First-principles data

1. Bi$_2$O$_2$BrI, sheet: DFT (r2SCAN) (remark: doubtful) ionization energy 6.7 eV
2. inverse perovskite Ba$_3$PbO: SevenNet-0 (machine-learned potential) shear modulus (Hill average) 15.87 GPa, Young's modulus (Hill average) 42.52 GPa, elastic constant C11 62.37 GPa, elastic constant C12 35.20 GPa, elastic constant C44 17.59 GPa, Poisson's ratio (Hill average) 0.340
3. hafnium copper silicide Hf$_4$CuSi in P4/mcc, niobium substituting for hafnium, 1/16 substitution: DFT (PBEsol) substitution energy 0.1 eV
4. yttrium rhodium germanide Y$_3$RhGe$_3$ in P-1, neutral germanium vacancy defect (next to 1 Ge, 1 Rh and 7 Y), 28-site supercell: DFT (r2SCAN) density of states within about 0.4 eV of the Fermi level 0.591 states/eV per atom
5. thallium nickel bromide Tl$_2$NiBr$_4$ in P4/mmm: hybrid DFT (HSE06) lattice constant a 7.492 Å, lattice constant c 4.442 Å, density 5.243 g/cm³, mean distance to the nearest neighbour 2.665 Å, mean distance from Ni to its 4 nearest neighbours 2.343 Å
6. zinc chromium aluminum sulfide ZnCrAlS$_4$ in Imma, lead substituting for aluminum, 1/4 substitution: hybrid DFT (HSE06) substitution energy 3.7 eV
7. La$_3$Co$_3$Bi intermetallic in P6$_3$/m, (0001) surface plane, 8.5 Å slab: DFT (PBEsol) work function 2.9 eV
8. indium gallium arsenide In$_2$GaAs$_3$ in Pm, neutral indium on the gallium site (site 1 of 2), 24-site supercell: hybrid DFT (HSE06) computed widest gap near the Fermi level 0.609 eV, computed gap between filled and empty levels 0.609 eV